formula, symmetry, case, theory, ΔM_tot per vacancy [μB]
BiInSeS2, "Pnma, no. 62", neutral missing In atom, r2SCAN meta-GGA, 0.00
Sb3AsTe3, "R-3m, no. 166", neutral missing Te atom, r2SCAN meta-GGA, 0.00
Ca3Pd4As4, "Immm, no. 71", neutral missing Ca atom, r2SCAN meta-GGA, 0.00
Cu3RuO6, R-3, neutral O vacancy, r2SCAN meta-GGA, -2.29